Simulation summary

crystal; symmetry; system; theory; remark; N(E) within ~0.4 eV of E_F [states/eV per atom]; spin polarization near E_F [%]; net μ_spin per cell [Bohr magnetons]; largest atomic spin magnetic moment [Bohr magnetons]
cubic MnNiSn; F-43m; Fe_Ni, 1 of 8 replaced; BLYP; doubtful; 0.629; 26.56; 22.52; 3.204